Relaxed structures from a DFT study of Sc on Al's site at the threading mixed (a+c) dislocation in AlN (P63mc)

They can include metastable forms and reference structures, such as a clean host or a free molecule. Learned potentials proposed many of the starting structures, and made any amorphous part.

The defect in the dipole's cell (Al335N336Sc), relaxed in r2SCAN:
672
Lattice="18.421 -18.8895 1.8583 18.7425 18.8895 -2.6399 0 0 9.9566" pbc="T T T"
N 22.887 11.658 -1.552
N 16.702 11.745 -1.48
Al 27.49 7.227 -1.403
N 19.825 11.699 -1.435
N 15.288 14.51 -1.38
Al 25.936 9.853 -1.268
N 18.455 14.422 -1.263
N 21.545 14.378 -1.292
Al 24.431 7.211 -1.076
Al 13.499 9.946 -1.148
Al 26.056 4.582 -1.035
Al 15.111 7.205 -0.998
Al 22.87 9.874 -1.002
Al 24.455 12.521 -1.024
N 20.374 17.1 -0.992
N 17.289 17.157 -0.988
Al 18.257 7.215 -0.884
Al 21.364 7.203 -0.909
Al 16.652 9.923 -0.945
Al 19.782 9.897 -0.896
Al 15.135 12.66 -0.943
Al 27.879 2.024 -0.759
Al 16.834 4.515 -0.794
Al 19.955 4.519 -0.764
Al 23.031 4.521 -0.835
Al 18.294 12.602 -0.806
Al 21.399 12.571 -0.831
Al 34.464 1.007 -0.678
Al 31.388 1.272 -0.691
Al 24.843 1.85 -0.664
Al 18.682 1.818 -0.572
Al 21.768 1.819 -0.593
Al 16.941 15.335 -0.62
Al 20.056 15.285 -0.591
Al 29.574 -0.485 -0.528
Al 23.591 -0.88 -0.368
Al 26.661 -0.805 -0.373
Al 18.89 18.012 -0.293
Al 25.461 -3.564 -0.093
Al 9.437 0.451 -0.075
N 31.818 4.635 -0.141
N 30.39 -4.279 -0.01
Al 6.544 0.776 0.047
Al 3.484 0.867 0.049
Al 33.414 3.707 -0.005
N 7.098 4.417 -0.017
Al 28.65 -3.455 0.127
Al 27.196 -6.241 0.198
Al 13.18 -3.685 0.238
N 8.841 7.104 0.306
Al 5.432 3.538 0.382
N 28.979 4.608 0.372
N 10.377 4.271 0.481
N 27.435 7.243 0.475
N 10.412 9.922 0.466
Al 30.359 -6.124 0.555
N 8.713 -4.669 0.631
Al 8.621 3.433 0.6
N 25.895 9.879 0.616
Al 11.768 -6.377 0.713
Al 7.201 6.21 0.701
N 11.968 7.118 0.658
N 7.168 -7.278 0.791
Al 30.52 3.799 0.845
N 26.038 4.559 0.845
N 24.41 7.211 0.812
N 13.522 9.947 0.769
N 32.622 -1.581 0.892
Al 29.012 6.387 0.893
N 15.126 7.193 0.915
N 22.847 9.888 0.89
N 24.408 12.559 0.863
Al 10.254 -9.021 0.983
Al 10.27 -3.883 1
N 13.679 4.41 0.967
Al 10.366 6.125 1.045
N 18.267 7.208 1.019
N 21.362 7.201 0.987
Al 27.469 9.002 1.044
N 16.662 9.925 0.962
N 19.776 9.904 1.003
N 15.154 12.672 0.966
Al 32.215 -3.409 1.085
N 27.925 1.942 1.128
N 16.854 4.494 1.114
N 19.972 4.505 1.136
N 23.038 4.507 1.058
N 18.283 12.617 1.096
N 21.367 12.596 1.065
Al 8.74 -6.417 1.203
N 5.812 -4.577 1.16
N 34.471 1.047 1.229
N 31.391 1.438 1.214
N 24.868 1.823 1.237
Al 11.94 8.974 1.201
N 29.553 -0.541 1.348
N 12.501 1.608 1.331
N 15.608 1.76 1.319
N 18.704 1.799 1.331
N 21.791 1.801 1.308
Al 25.977 6.346 1.318
N 16.905 15.35 1.283
N 20.008 15.318 1.31
Al 27.594 3.731 1.401
Al 13.557 6.257 1.421
Al 24.405 8.986 1.373
Al 13.518 11.785 1.363
N 7.787 -1.971 1.494
N 20.53 -0.909 1.542
N 23.612 -0.901 1.531
N 26.672 -0.842 1.523
Al 12.163 3.437 1.543
Al 22.924 6.306 1.549
Al 15.076 9.023 1.461
Al 22.904 11.653 1.536
N 4.714 -1.837 1.595
N 11.317 -1.335 1.632
N 14.354 -0.999 1.638
N 17.443 -0.921 1.575
Al 34.251 -0.797 1.577
Al 16.713 6.314 1.6
Al 19.836 6.311 1.638
Al 18.219 9.013 1.581
Al 21.328 8.99 1.553
Al 16.689 11.726 1.589
Al 19.823 11.686 1.644
N 18.846 18.049 1.604
N 22.325 -14.385 1.704
N 19.204 -14.333 1.716
Al 7.375 -3.752 1.724
N 22.353 -3.619 1.746
Al 31.313 -0.509 1.74
Al 15.322 3.581 1.721
Al 24.605 3.632 1.653
Al 15.258 14.454 1.68
N 19.251 -3.615 1.763
N 25.486 -3.593 1.815
N 9.411 0.483 1.788
Al 18.45 3.612 1.781
Al 21.545 3.61 1.761
N 33.414 3.785 1.845
Al 18.435 14.387 1.81
Al 21.533 14.355 1.791
Al 18.824 -17.977 1.923
N 16.113 -14.276 1.864
N 20.937 -11.683 1.869
N 24.086 -11.732 1.931
N 22.556 -9.016 1.939
N 20.946 -6.316 1.884
N 24.073 -6.319 1.926
N 16.178 -3.636 1.87
N 6.554 0.815 1.937
N 3.504 0.895 1.948
Al 26.462 0.988 1.894
Al 29.537 1.324 1.919
N 17.834 -11.645 1.968
N 19.435 -8.99 1.962
N 17.848 -6.309 1.968
Al 4.382 -3.646 1.971
N 28.672 -3.473 2.027
Al 14.129 0.831 2.013
Al 17.199 0.896 1.997
Al 20.284 0.905 1.983
Al 23.372 0.916 1.95
Al 33.026 1.999 2.045
N 16.345 -8.981 2.137
N 25.701 -9.023 2.064
N 27.224 -6.257 2.108
N 13.154 -3.761 2.105
Al 17.277 17.105 2.082
Al 20.353 17.07 2.085
Al 20.731 -15.296 2.202
N 14.781 -6.343 2.19
Al 19.023 -1.803 2.217
Al 22.108 -1.801 2.196
Al 25.2 -1.765 2.211
Al 28.294 -1.634 2.216
Al 11.171 0.52 2.176
Al 17.654 -15.254 2.271
N 14.753 -11.617 2.255
Al 15.95 -1.826 2.288
Al 9.481 -1.487 2.329
Al 6.334 -1.02 2.272
Al 3.23 -0.926 2.321
N 5.456 3.572 2.288
Al 19.377 -12.576 2.444
Al 22.479 -12.614 2.421
Al 20.822 -4.506 2.387
Al 23.943 -4.496 2.413
Al 12.899 -1.971 2.397
Al 20.99 -9.899 2.513
N 13.266 -8.976 2.454
Al 19.411 -7.198 2.53
Al 22.514 -7.209 2.502
N 30.409 -6.131 2.477
Al 17.746 -4.506 2.46
N 8.635 3.435 2.489
Al 16.312 -12.532 2.632
Al 17.905 -9.878 2.62
Al 24.112 -9.927 2.56
Al 25.655 -7.192 2.611
N 11.716 -6.346 2.592
Al 27.122 -4.411 2.564
Al 8.188 1.592 2.645
Al 5.105 1.742 2.647
Al 2.021 1.803 2.643
N 30.422 3.738 2.62
N 7.229 6.227 2.61
N 11.716 -11.6 2.681
Al 16.349 -7.203 2.698
Al 14.721 -4.553 2.658
Al 27.252 -9.943 2.756
N 10.144 -3.665 2.771
Al 31.967 4.649 2.842
N 28.947 6.383 2.769
Al 14.839 -9.859 2.883
N 10.202 -8.997 2.863
Al 28.803 -7.116 2.871
N 27.42 8.987 2.929
Al 13.298 -7.211 3.015
N 32.166 -3.433 2.965
Al 7.103 4.376 3.045
N 10.421 6.126 2.968
Al 13.273 -12.493 3.07
N 8.686 -6.364 3.082
Al 11.704 -4.557 3.106
Al 30.43 -4.296 3.075
N 11.975 8.962 3.118
N 25.926 6.315 3.206
Al 11.785 -9.854 3.272
N 27.506 3.668 3.261
N 13.585 6.242 3.332
N 24.367 8.969 3.262
N 13.543 11.792 3.28
N 12.144 3.448 3.435
Al 29.048 4.649 3.448
N 22.885 6.282 3.444
Al 8.812 7.091 3.367
N 15.093 9.02 3.372
N 21.31 8.983 3.449
N 22.888 11.658 3.426
Al 10.261 -7.249 3.454
N 34.222 -0.778 3.467
N 24.544 3.591 3.544
N 16.709 6.3 3.505
N 19.813 6.294 3.538
N 18.217 9.011 3.484
Al 10.384 9.916 3.528
N 16.703 11.742 3.498
N 19.826 11.695 3.543
N 7.277 -3.668 3.59
N 31.29 -0.529 3.606
N 15.301 3.56 3.628
Al 10.424 4.298 3.567
Al 27.48 7.245 3.582
N 15.29 14.501 3.597
Al 8.831 -4.627 3.749
N 18.417 3.587 3.685
N 21.499 3.579 3.659
Al 11.95 7.128 3.718
Al 25.932 9.859 3.711
N 18.46 14.41 3.714
N 21.547 14.376 3.686
N 18.839 -17.944 3.826
N 26.423 0.948 3.793
N 29.523 1.312 3.807
Al 13.499 9.944 3.831
Al 7.216 -7.26 3.887
N 4.316 -3.602 3.863
N 14.102 0.797 3.909
N 17.164 0.863 3.896
N 20.241 0.871 3.884
N 23.325 0.878 3.851
N 33.035 2.014 3.905
Al 26.057 4.581 3.948
Al 24.428 7.212 3.903
Al 32.626 -1.657 3.958
Al 13.656 4.452 4.028
Al 15.111 7.204 3.981
Al 16.652 9.921 4.033
Al 22.869 9.874 3.976
Al 24.454 12.523 3.954
Al 15.135 12.656 4.035
N 17.301 17.125 3.984
N 20.378 17.094 3.987
N 20.753 -15.269 4.102
N 18.982 -1.836 4.116
N 22.07 -1.834 4.097
N 25.167 -1.803 4.112
N 28.255 -1.689 4.109
N 11.153 0.55 4.052
Al 23.03 4.521 4.145
Al 18.257 7.215 4.094
Al 21.363 7.203 4.07
Al 19.783 9.895 4.082
Al 21.399 12.57 4.147
N 17.673 -15.218 4.163
N 15.909 -1.864 4.184
N 9.424 -1.382 4.232
N 6.277 -0.967 4.175
N 3.177 -0.881 4.222
Al 27.883 2.031 4.221
Al 16.834 4.515 4.184
Al 19.955 4.519 4.214
Al 18.295 12.595 4.173
N 19.38 -12.554 4.339
N 22.493 -12.591 4.323
Al 5.826 -4.599 4.257
N 20.794 -4.527 4.287
N 23.928 -4.518 4.321
N 12.88 -2.025 4.276
Al 34.503 0.951 4.312
Al 31.403 1.235 4.301
Al 24.842 1.85 4.318
N 20.986 -9.89 4.413
N 19.388 -7.204 4.426
N 22.506 -7.215 4.406
N 17.705 -4.532 4.354
Al 12.503 1.673 4.401
Al 15.591 1.791 4.393
Al 18.682 1.818 4.406
Al 21.768 1.819 4.386
Al 16.945 15.317 4.357
Al 20.056 15.282 4.387
N 16.308 -12.498 4.516
N 17.887 -9.865 4.512
N 24.123 -9.921 4.467
N 25.665 -7.204 4.524
N 14.661 -4.586 4.542
N 27.122 -4.443 4.481
Al 29.569 -0.49 4.48
N 8.138 1.655 4.536
N 1.983 1.845 4.542
N 5.066 1.789 4.547
Al 17.358 -17.029 4.551
N 16.308 -7.21 4.586
Al 7.735 -2.045 4.592
Al 20.509 -0.891 4.619
Al 23.591 -0.88 4.61
Al 26.66 -0.804 4.607
N 27.279 -9.952 4.673
Al 4.686 -1.87 4.672
Al 11.288 -1.216 4.727
Al 14.34 -0.956 4.714
Al 17.427 -0.896 4.652
N 31.934 4.685 4.724
Al 18.889 18.005 4.681
Al 19.256 -14.367 4.792
Al 22.351 -14.414 4.777
N 14.807 -9.85 4.769
N 28.836 -7.134 4.79
Al 19.238 -3.596 4.841
Al 22.333 -3.599 4.82
Al 33.478 3.677 4.812
N 13.256 -12.471 4.947
Al 20.955 -11.695 4.947
N 13.242 -7.233 4.9
Al 25.462 -3.564 4.886
Al 9.438 0.451 4.903
Al 16.246 -14.289 4.977
Al 24.082 -11.745 5
Al 19.45 -8.985 5.043
Al 22.552 -9.013 5.014
Al 20.94 -6.302 4.962
Al 24.056 -6.303 4.999
N 11.62 -4.634 4.974
N 30.391 -4.282 4.969
Al 16.178 -3.609 4.955
Al 6.547 0.775 5.026
Al 3.49 0.865 5.028
N 7.103 4.417 4.96
Al 17.88 -11.651 5.054
Al 25.682 -9.022 5.131
Al 17.856 -6.293 5.051
Al 28.651 -3.457 5.109
N 11.74 -9.867 5.153
Al 16.378 -8.971 5.222
Al 27.196 -6.242 5.177
Al 13.18 -3.684 5.216
Al 14.836 -11.614 5.348
N 10.203 -7.276 5.333
Al 14.804 -6.32 5.284
N 28.957 4.674 5.299
N 8.842 7.105 5.285
Al 5.438 3.537 5.36
N 10.412 9.923 5.444
Al 13.314 -8.982 5.549
Al 30.359 -6.126 5.534
N 10.379 4.271 5.46
N 27.437 7.257 5.464
N 8.713 -4.667 5.61
Al 8.624 3.434 5.579
Al 30.527 3.89 5.62
N 11.969 7.119 5.636
N 25.894 9.883 5.596
Al 11.768 -6.374 5.69
Al 7.203 6.21 5.679
N 13.522 9.949 5.748
Al 11.778 -11.611 5.774
N 7.167 -7.274 5.769
N 26.052 4.561 5.827
N 24.41 7.213 5.789
N 24.406 12.561 5.842
N 32.621 -1.597 5.865
N 13.68 4.411 5.945
Al 29.019 6.414 5.882
N 15.126 7.194 5.893
N 16.662 9.926 5.94
N 22.846 9.89 5.868
N 15.153 12.674 5.945
Al 10.253 -9.016 5.959
Al 10.27 -3.88 5.979
N 23.042 4.508 6.037
Al 10.367 6.126 6.024
N 18.267 7.209 5.998
N 21.362 7.201 5.965
Al 27.469 9.013 6.026
N 19.775 9.905 5.982
N 21.367 12.597 6.044
N 5.812 -4.576 6.138
Al 32.214 -3.417 6.06
N 27.932 1.963 6.099
N 16.855 4.494 6.092
N 19.973 4.505 6.115
N 18.281 12.621 6.076
Al 8.74 -6.415 6.181
N 34.547 0.952 6.205
N 31.457 1.348 6.192
N 24.871 1.823 6.216
Al 11.941 8.975 6.18
N 29.545 -0.514 6.344
N 12.502 1.609 6.309
N 15.608 1.76 6.297
N 18.704 1.799 6.309
N 21.792 1.801 6.286
Al 25.978 6.349 6.294
Al 13.518 11.786 6.341
N 20.006 15.32 6.288
N 16.9 15.36 6.264
N 17.326 -16.993 6.448
Al 27.628 3.753 6.387
Al 13.557 6.258 6.4
Al 15.076 9.023 6.439
Al 24.404 8.987 6.351
N 7.787 -1.97 6.472
N 20.53 -0.909 6.521
N 23.611 -0.901 6.509
N 26.668 -0.836 6.499
Al 12.163 3.437 6.521
Al 22.925 6.307 6.528
Al 21.328 8.991 6.532
Al 22.904 11.654 6.515
N 4.715 -1.838 6.573
N 11.317 -1.335 6.611
N 14.354 -0.998 6.617
N 17.443 -0.92 6.554
Al 34.259 -0.847 6.562
Al 24.614 3.632 6.629
N 33.601 3.63 6.616
Al 16.713 6.314 6.578
Al 19.837 6.311 6.616
Al 18.218 9.014 6.56
Al 16.688 11.728 6.568
Al 19.822 11.688 6.623
N 18.841 18.052 6.581
N 22.336 -14.384 6.68
N 19.231 -14.333 6.686
Al 7.375 -3.751 6.702
N 19.251 -3.614 6.741
N 22.353 -3.618 6.724
Al 31.305 -0.512 6.726
Al 15.323 3.581 6.7
Al 21.548 3.611 6.739
Al 15.255 14.46 6.66
N 16.204 -14.249 6.839
N 20.944 -11.681 6.847
N 16.179 -3.635 6.848
N 25.486 -3.591 6.794
N 9.412 0.483 6.766
Al 18.451 3.612 6.76
Al 18.431 14.394 6.789
Al 21.531 14.357 6.769
Al 18.837 -17.982 6.904
N 24.089 -11.731 6.909
N 17.85 -11.637 6.946
N 19.44 -8.987 6.94
N 22.558 -9.015 6.918
N 17.85 -6.306 6.946
N 20.948 -6.315 6.862
N 24.074 -6.318 6.905
Al 4.382 -3.646 6.949
N 6.556 0.815 6.916
N 3.51 0.894 6.927
Al 23.376 0.917 6.928
Al 26.481 0.999 6.864
Al 29.607 1.47 6.907
Al 33.105 1.923 6.928
N 25.703 -9.022 7.042
N 28.673 -3.468 7.006
Al 14.129 0.831 6.991
Al 17.2 0.896 6.975
Al 20.285 0.905 6.962
N 16.352 -8.973 7.112
N 27.224 -6.255 7.087
N 13.155 -3.761 7.083
Al 17.269 17.125 7.067
Al 20.348 17.073 7.062
Al 20.747 -15.296 7.179
N 14.789 -11.596 7.23
N 14.783 -6.342 7.169
Al 19.023 -1.802 7.195
Al 22.108 -1.8 7.174
Al 25.2 -1.761 7.189
Al 28.295 -1.619 7.187
Al 11.172 0.52 7.154
Al 17.695 -15.254 7.258
Al 15.95 -1.826 7.266
Al 9.48 -1.485 7.308
Al 6.334 -1.02 7.25
Al 3.23 -0.926 7.3
N 5.464 3.572 7.268
Al 19.387 -12.577 7.421
Al 22.484 -12.614 7.399
N 13.272 -8.974 7.434
Al 17.747 -4.504 7.438
Al 20.823 -4.505 7.365
Al 23.944 -4.495 7.391
Al 12.899 -1.971 7.375
N 30.32 3.594 7.392
Al 20.993 -9.898 7.491
Al 24.113 -9.926 7.538
Al 19.413 -7.196 7.508
Al 22.515 -7.208 7.481
N 30.409 -6.129 7.456
Al 27.123 -4.407 7.542
N 8.639 3.436 7.469
Al 16.335 -12.53 7.617
N 11.726 -11.595 7.649
Al 17.91 -9.874 7.597
Al 25.655 -7.19 7.589
N 11.717 -6.345 7.57
Al 14.722 -4.552 7.636
Al 8.189 1.592 7.624
Al 5.107 1.742 7.625
Al 2.026 1.802 7.62
N 7.231 6.228 7.589
Al 27.252 -9.942 7.735
Al 16.352 -7.199 7.676
N 10.206 -8.995 7.84
Al 28.803 -7.114 7.85
N 10.144 -3.665 7.75
Sc 32.066 4.453 7.79
N 28.97 6.336 7.767
Al 14.851 -9.847 7.865
N 32.163 -3.428 7.944
N 10.422 6.126 7.947
N 27.425 8.976 7.909
Al 13.311 -12.46 8.024
Al 13.299 -7.209 7.994
Al 7.106 4.377 8.024
N 8.686 -6.364 8.06
Al 11.704 -4.556 8.084
Al 30.426 -4.292 8.052
N 11.975 8.963 8.097
N 25.926 6.313 8.18
N 24.368 8.968 8.24
Al 11.79 -9.853 8.252
N 27.513 3.67 8.257
N 13.585 6.243 8.31
Al 8.813 7.092 8.345
N 13.543 11.794 8.259
Al 10.262 -7.248 8.432
N 12.144 3.448 8.413
N 22.886 6.282 8.423
N 15.093 9.021 8.35
N 21.31 8.984 8.428
N 34.208 -0.758 8.459
N 24.545 3.59 8.52
Al 10.423 4.297 8.545
Al 29.096 4.587 8.457
N 16.71 6.3 8.484
N 19.813 6.295 8.516
N 18.217 9.013 8.463
Al 10.384 9.916 8.506
N 7.277 -3.667 8.568
N 31.295 -0.512 8.601
N 15.301 3.56 8.606
N 21.5 3.579 8.637
Al 8.831 -4.626 8.727
N 18.417 3.587 8.663
Al 11.951 7.128 8.696
N 18.86 -17.956 8.803
N 4.315 -3.601 8.842
N 23.325 0.877 8.829
N 26.423 0.947 8.769
N 29.526 1.331 8.795
N 32.996 2.113 8.838
Al 7.215 -7.257 8.866
Al 32.622 -1.651 8.942
N 14.102 0.797 8.887
N 17.164 0.862 8.874
N 20.241 0.871 8.863
N 11.153 0.55 9.03
Al 13.656 4.452 9.006
N 20.775 -15.27 9.082
N 17.741 -15.235 9.148
N 18.982 -1.836 9.094
N 22.07 -1.834 9.075
N 25.167 -1.802 9.091
N 28.255 -1.686 9.084
Al 5.825 -4.597 9.236
N 15.909 -1.865 9.163
N 9.422 -1.381 9.21
N 6.276 -0.966 9.153
N 3.174 -0.88 9.2
N 19.387 -12.556 9.318
N 22.497 -12.591 9.302
N 17.705 -4.532 9.332
N 20.793 -4.528 9.265
N 23.928 -4.518 9.299
N 12.88 -2.025 9.255
N 20.987 -9.889 9.391
N 24.124 -9.92 9.446
N 19.388 -7.205 9.405
N 22.506 -7.215 9.385
Al 12.502 1.673 9.379
Al 15.591 1.791 9.371
Al 17.374 -17.042 9.519
N 16.315 -12.522 9.505
N 17.887 -9.87 9.491
N 25.665 -7.203 9.502
N 14.66 -4.588 9.521
N 27.122 -4.442 9.458
N 8.136 1.655 9.515
N 1.974 1.846 9.521
N 5.062 1.79 9.525
N 16.309 -7.212 9.565
Al 7.734 -2.044 9.57
Al 17.426 -0.896 9.631
Al 20.509 -0.891 9.598
N 27.28 -9.952 9.651
Al 4.683 -1.869 9.65
Al 11.287 -1.216 9.705
Al 14.34 -0.956 9.692
Al 19.281 -14.368 9.776
Al 22.36 -14.414 9.757
N 14.815 -9.852 9.751
N 28.836 -7.132 9.768
Al 19.238 -3.596 9.82
Al 22.333 -3.6 9.798
Al 16.276 -14.336 9.915
N 13.253 -12.449 9.887
Al 20.958 -11.694 9.926
N 13.242 -7.237 9.878
Al 20.939 -6.303 9.94
Al 16.177 -3.609 9.933
Al 17.881 -11.659 10.032
Al 24.084 -11.744 9.978
Al 19.449 -8.987 10.021
Al 22.552 -9.013 9.992
Al 17.855 -6.293 10.03
Al 24.056 -6.303 9.978
N 11.621 -4.637 9.953
N 11.736 -9.876 10.135
Al 25.682 -9.022 10.11
Al 16.38 -8.973 10.204
Al 14.832 -11.623 10.321
N 10.203 -7.279 10.312
Al 14.803 -6.323 10.263
Al 13.313 -8.988 10.526
Al 11.795 -11.627 10.757
N 17.312 -16.99 11.422
